First-principles data

Formula  Symmetry  Case  Functional  Remark  Result
diamond cubic elemental silicon  Fd-3m, No. 227  V_Si-mediated C_Si diffusion, path: the lowest for long-range travel, charge -1  r2SCAN  a rival form or path lies close; this method missed its lab check  ΔV_m (> 0 if the migration barrier rises under compression) -7.0 Å3; rate of change of the diffusion barrier with equibiaxial tensile strain in the (001) plane, lowest value over orientations -199 meV/%; strain derivative of the migration barrier for biaxial strain in the (001) plane (tensile positive), maximum over orientations 273 meV/%; min. dE_m/dε over orientations (uniaxial stress ∥ [110], tensile ε > 0) -186 meV/%; highest change in migration barrier per unit tensile strain over all orientations, uniaxial stress along [110] 255 meV/%
reaction Ru(chd)(CO)3* → Ru(CO)3* + chd* on Ru(0001) precovered with 10.1 H per nm²  -  1.59 nm² cell, chd: 1,3-cyclohexadiene  harmonic transition-state theory on optB88-vdW//rev-vdW-DF2  the same calculation in rev-vdW-DF2 missed its lab check on clean surfaces' barriers; the barrier may be too high, as the path starts above the reactants' lowest state; the search may have missed a lower arrangement of the layer; only an estimate, as no saddle converged; may be too fast, as any rise to the separated fragments isn't counted  decadic logarithm of the forward rate coefficient in s⁻¹ at 200 °C -0.5; decadic logarithm of the forward rate coefficient in s⁻¹ at 300 °C 2.0; decadic logarithm of the forward rate coefficient in s⁻¹ at 400 °C 3.8; log10 of the reactive uptake coefficient at 300 °C, excluding site blocking by the layer 0.0
amorphous InGaZnO4 of low density (5.24 g/cm³)  -  Zn atom (bonded to 4 O; 2.37 Å from the defect) at interstitial H (charge -1; as H on metal; nearest metals Ga at 1.6 Å, Zn at 2.4 Å, Zn at 2.4 Å, Zn at 2.8 Å and In at 3.0 Å)  r2SCAN  not checked against measurements; a learned potential made the glass; usually not the lowest form at this charge; without the cell's charged background, about 0.2 eV higher per unit of positive charge; with the core hole its sign may differ  initial-state Zn 1s core-level binding energy shift relative to the Zn average in the defect-free film -0.35 eV; initial-state zinc 1s core-electron binding energy minus that of the same atom without the defect -0.13 eV
Xe–Ir pair (neutral atoms, isolated)  -  lowest electronic state found, head-on collision, by centre-of-mass energy  scalar-relativistic MP2  not checked against measurements; lacks spin-orbit coupling, which matters here  classical turning point at 1 eV 2.144 Å; classical turning point at 3 eV 1.996 Å; classical turning point at 10 eV 1.787 Å; classical turning point at 30 eV 1.550 Å; classical turning point at 100 eV 1.277 Å